the asymmetric 38.8° grain boundary (-8 -11 10)/(16 -5 -2) (Σ95) in fcc Rh was studied in LAK + Landauer transport (remark: the same calculation in r2SCAN missed its lab check; a lower structure may exist), where its Sharvin-corrected specific resistance equals 0.438 fΩ m², its average probability that an electron coming from the (8̄ 1̄1 10) grain is reflected equals 48.8 %, its average probability that an electron coming from the (16 5̄ 2̄) grain is reflected equals 51.7 % and its area-normalised Landauer conductance, G/A equals 1.148 ×10¹⁵ S/m².
Within LAK + Landauer transport, the Σ29 (520)[001] symmetric tilt grain boundary in fcc Ir (remark: the same calculation in r2SCAN missed its lab check) is found to have a Sharvin-corrected specific resistance of 0.747 fΩ m², a mean probability of electron backscattering at the interface of 60.1 % and an area-normalised Landauer conductance, G/A of 0.8049 ×10¹⁵ S/m².
Within r²SCAN + Landauer transport, the Σ29 (520)[001] symmetric tilt grain boundary in bcc W (remark: this method missed its lab check; may not be converged) is found to have a Sharvin-corrected specific resistance of 1.47 fΩ m², a mean probability of electron backscattering at the interface of 55.9 % and an area-normalised Landauer conductance, G/A of 0.3813 ×10¹⁵ S/m².
the Σ85 (13 1 0)[001] symmetric tilt grain boundary in bcc Mo was studied in PBEsol + Landauer transport (remark: the same calculation in r2SCAN missed its lab check), where its Sharvin-corrected specific resistance equals 0.272 fΩ m², its mean probability of electron backscattering at the interface equals 25.8 % and its area-normalised Landauer conductance, G/A equals 0.9458 ×10¹⁵ S/m².
Within LAK + Landauer transport, the Σ37 (610)[001] symmetric tilt grain boundary in CsCl-type IrAl (remark: the same calculation in r2SCAN missed its lab check on pure metals' clean boundaries) is found to have a Sharvin-corrected specific resistance of 5.95 fΩ m², a mean probability of electron backscattering at the interface of 63.2 % and an area-normalised Landauer conductance, G/A of 0.1063 ×10¹⁵ S/m².